Simulation summary

[DD-PBE0 on HSE06 geometries] diamond cubic Si [Fd-3m], vacancy of Si next to a vacancy of Si, charge +1, spin 1/2, about C2h symmetry, nucleus: Si with 4 Si at 2.35 to 2.37 Å, 3.8 Å from the atom with the most spin, mean of 2 alike (remark: the ground state is unsure; not the lowest state that a search found; the isotropic part lacks core polarization): ²⁹Si isotropic hf coupling (Axx + Ayy + Azz)/3 = -18.3 MHz, anisotropic part b of the silicon-29 hyperfine interaction (where A∥ = a + 2b) = -2.69 MHz
[DD-PBE0 on HSE06 geometries] alpha-quartz SiO2 [P3221], Cr on Si's site, charge 0, spin 1, about C2 symmetry, nucleus: Si with 4 O at 1.61 to 1.62 Å, 3.13 Å from the atom with the most spin, mean of 2 alike, the higher in isotropic coupling's size of 2 such (remark: the isotropic part lacks core polarization): ²⁹Si isotropic hf coupling (Axx + Ayy + Azz)/3 = -3.76 MHz, anisotropic part b of the silicon-29 hyperfine interaction (where A∥ = a + 2b) = -0.77 MHz
[r2SCAN on HSE06 geometries] β-trisilicon tetranitride, silicon-site titanium, charge -2, spin 1, about Cs symmetry, nucleus: Si with 4 N at 1.64 to 1.77 Å, 2.97 Å from the atom with the most spin, mean of 2 alike (remark: the isotropic part lacks core polarization): ²⁹Si isotropic hf coupling (Axx + Ayy + Azz)/3 = -8.34 MHz, anisotropic part b of the silicon-29 hyperfine interaction (where A∥ = a + 2b) = -0.96 MHz
[r2SCAN on HSE06 geometries] zinc-blende SiGe [F-43m], silicon vacancy, an ordered alloy, charge -2, spin 1, about C3v symmetry, nucleus: Si with 4 Ge at 2.40 to 2.44 Å, 4.45 Å from the atom with the most spin, mean of 3 alike (remark: the ground state is unsure; rough, as it's sensitive to the k-mesh; the isotropic part lacks core polarization): ²⁹Si isotropic hf coupling (Axx + Ayy + Azz)/3 = -6.80 MHz, anisotropic part b of the silicon-29 hyperfine interaction (where A∥ = a + 2b) = -1.11 MHz